{"formula": "BaBi2Al2O7", "sg": "R32", "case": "-3% uniaxial strain along [0001], other dimensions held", "xc": "DFT-PBEsol", "computed smallest direct gap [eV]": 3.251}